HSE06 gives monoclinic Pb2Zn2SeSTe2 [Pm] a mean distance d_avg of the 6 nearest atoms from the Zn site of 3.007 Å.

PBEsol predicts that stannite-type Cu2HgSiTe4 ((110) in-plane biaxial strain of +2%) (remark: without LO-TO splitting) has a top zone-centre optical mode of 337 cm⁻¹.